DFT results

r²SCAN run on AuCr₂MnN in Pmm2 finished: modulus of the nitrogen nuclear quadrupole coupling e²Qq/h = 0.741 MHz, maximum nitrogen nuclear quadrupole resonance (NQR) frequency = 0.596 MHz